elemental silicon (space group Fd-3m), ordered In-for-Si substitution (1 per 16 Si sites), charge-neutral Si15In cell with F-43m symmetry, under [111] uniaxial tensile stress, remaining stresses zero / PBEsol / true tensile stress (at 15% tensile strain) 16.3 GPa / true tensile stress (at 17.5% tensile strain) 16.7 GPa / true tensile stress (at 20% tensile strain) 16.6 GPa / true tensile stress (at 22.5% tensile strain) 14.5 GPa